Computed values

With r²SCAN+rVV10, we obtain for cubic MgNi₂ (Fd-3m) a crystallographic density D_x of 6.20 g/cm^3, an energy relative to competing phases of 5 meV per atom, a cohesive energy of 4.02 eV per atom and an electronic density of states at the Fermi level N(E_F) of 0.81 per eV per atom.
Calculations on BaAl2Te4 (P4/nbm) with hybrid DFT (HSE06) yield a computed minimum direct band gap of 2.26 eV and a computed band gap with SOC of 2.00 eV.
Calculations on orthorhombic ScTi₃N₄ (Cmmm) with DFT (r2SCAN) yield a ΔH_f of -1.99 eV per atom.
With r²SCAN+rVV10, we obtain for Tl (P63/mmc) a modulus of elasticity in shear of 6 GPa and an elastic modulus (E) of 18 GPa. Experiment gives Tl (P63/mmc) a shear modulus of 2.8 GPa (hexagonal) and a Young's modulus of 7.94 GPa (hcp).